Calculated properties

[B3LYP-D4/C-PCM with 12 explicit outer waters] aqueous [Fe(H3SiO4)(OH)(H2O)4], octahedral, quintet, ligand bound by 1 O, protonated at O ×3; ligand, in any protonation state: silicate: avg. d(Fe–O_ligand) = 2.134 Å, average Fe–O(hydroxide) bond length = 2.034 Å, average Fe–O_w bond distance = 2.252 Å, total number of HBs donated to the outer solvating waters = 9, number of hydrogen bonds donated to the solute by outer-shell water molecules = 7